First-principles data

formula  space group  method  remark  highest Γ-point phonon frequency [1/cm]
In2GaYN4  P3m1  PET-MAD-S 1.6 (machine-learned potential)  without LO-TO splitting  723
Si$_{2}$GeSn  P3m1  SevenNet-0 (machine-learned potential)  without LO-TO splitting  344
Al$_{2}$AsSb  R3m  DFT (LDA)  without LO-TO splitting  365
yttrium aluminum nitride (YAl$_{4}$N$_{5}$)  I4/m  PET-OMAD-S (machine-learned potential)  without LO-TO splitting  747